{"compound": "rhombohedral GeHfCSn", "space_group": "#160", "method": "PET-OMAD-S (machine-learned potential)", "incompressibility [GPa]": 101}
{"compound": "TiWCu2", "space_group": "P4mm", "method": "EAM (force field)", "remark": "doubtful: it relaxed to a cell whose proportions differ from the given one's by over 8%", "incompressibility [GPa]": 158}